Simulation summary

revPBE run on Mg2Cd4SeTe5 (Pmm2) finished: hole mass (harmonic mean over directions) = 0.271 m_e
PBE+D3 run on Al3P2As (P3m1), +1.12% shear strain between [11-20] and [1-100] finished: hole mass (harmonic mean over directions) = 0.362 m_e